Cu2AlGaO4 in P312 / PBEsol / energy relative to the ordered P-3m1 structure -2.630 meV atom⁻¹